First-principles data

ZrCp(NMe2)3 adsorbed on Ru(0001), with a quarter layer of O in hcp hollows (2×2), 0.99 intact molecules per nm² / rev-vdW-DF2 / shortest bond from adsorbate Zr to surface O 2.21 angstrom